Computed values

r2SCAN+D3(BJ) gives CBr4 (Cmc2_1) a conduction-band effective mass of 1.90 m_0.